DFT results

According to PBEsol, Ta2Mo4C3N3 [Imm2, orthorhombic] has a resistivity of a square wire of width 8 nm at 300 K, including spin-orbit coupling of 17.6 uOhm cm.
According to r²SCAN, wolframite-type GaTaO4 has a volumetric mass density of 8.22 g/cc, an energy relative to the most stable decomposition products of -15 meV/atom and a cohesive energy of the solid of 6.38 eV atom⁻¹.
At the r²SCAN level, a (111) slab of Ba10Au5Al [Fmm2, orthorhombic] shows a specific surface energy of 0.4 J/m2.
At the Boltzmann equation in r2SCAN, with Li's mass set to 1 level, Li2NiSnO4 [P2/m, monoclinic] (temperature: 300, grain: 20, mass of: Li, mass: 1.0) (remark: without scattering by spins) shows an average lattice thermal conductivity at 300 K (BTE, r2SCAN) with the atomic mass of one element changed of 6.27 W/(m·K), a maximum directional κ_L at 300 K from the r2SCAN phonon Boltzmann transport equation with one element's mass modified of 9.27 W/(m·K), a lattice thermal conductivity along the least conductive direction at 300 K (BTE, r2SCAN, one element's atomic mass modified) of 3.31 W/(m·K), a lattice thermal conductivity anisotropy κ_max/κ_min at 300 K with one element's mass changed (BTE, r2SCAN) of 2.80, an orientationally averaged lattice thermal conductivity κ_l at 300 K with monoisotopic elements and mass substitution on one species (Peierls–Boltzmann equation, r2SCAN) of 6.36 W/(m·K) and a κ_L along a at 300 K (BTE, r2SCAN, one element's mass modified) of 6.21 W/(m·K).
According to r²SCAN, a (110) slab of MgGa2GeN4 [Cmc21, orthorhombic] has a specific surface energy of 1.6 J/m2.
According to r²SCAN, GaN [P42/mnm, tetragonal] has a volumetric mass density of 5.82 g/cc, an energy relative to the most stable decomposition products of 56 meV/atom and a cohesive energy of the solid of 4.38 eV atom⁻¹. When GaN (wurtzite, P63mc) is measured, the density is 6.15 g/cm³ and the cohesive energy is 4.64 eV per atom.
According to PBEsol, Nb2SnB [P63/mmc, hexagonal] has an E_f of -0.5 eV atom⁻¹.
According to r²SCAN, WMoO6 [P21/c, monoclinic] (NSP calculation) has an E_f of -2.2 eV atom⁻¹.